Calculated properties

## In0.125Al0.875As0.0625P0.9375/Al0.375Ga0.625As0.9375Sb0.0625 heterojunction, coherently strained to (001)-oriented GaAs
HSE06+SOC results
band offset CBM(Al0.375Ga0.625As0.9375Sb0.0625) − CBM(In0.125Al0.875As0.0625P0.9375): 0.481 eV
band offset VBM(In0.125Al0.875As0.0625P0.9375) − VBM(Al0.375Ga0.625As0.9375Sb0.0625): -0.776 eV
calculated energy gap of In0.125Al0.875As0.0625P0.9375: 1.947 eV
calculated energy gap of Al0.375Ga0.625As0.9375Sb0.0625: 1.652 eV